Computed values

| formula | space group | case | functional | result |
|---|---|---|---|---|
| Co$_8$Mn$_3$AlGa$_4$ | Pm$\bar{3}$m | - | WC | DOS within ~0.4 eV of E$_F$ 0.687 states/eV per atom; DOS spin polarization near E$_F$ 55.35 %; largest on-site spin moment 2.634 μB |
| Hf$_7$NbC$_2$N$_2$ | Pmm2 | - | LDA | DOS within ~0.4 eV of E$_F$ 0.496 states/eV per atom |
| Sn$_3$As$_2$Se$_6$ | P$\bar{3}$1m | - | r2SCAN | DOS within ~0.4 eV of E$_F$ 0.197 states/eV per atom |
| Ta$_4$VW | Pmma | - | PBEsol | DOS within ~0.4 eV of E$_F$ 1.214 states/eV per atom; energy per atom referenced to the Pmmm atomic arrangement -3.325 meV per atom |
| Co3Au3Sn2 | Pm | +2% uniaxial strain along [010] | HSE06 | DOS within ~0.4 eV of E$_F$ 0.271 states/eV per atom; largest on-site spin moment 1.900 μB |
| YHfPt$_6$ | Amm2 | - | PBEsol | DOS within ~0.4 eV of E$_F$ 0.460 states/eV per atom; energy per atom referenced to the P4/mmm atomic arrangement 2.954 meV per atom |
| Sr$_4$Au$_2$O | P2$_1$/m | at the lattice parameters of Ba$_4$Au$_2$O | vdW-DF-C09 | DOS within ~0.4 eV of E$_F$ 0.457 states/eV per atom |
| Fe10CoPd | P-1 | - | HSE06 | DOS within ~0.4 eV of E$_F$ 0.388 states/eV per atom; DOS spin polarization near E$_F$ -43.77 %; largest on-site spin moment 3.176 μB |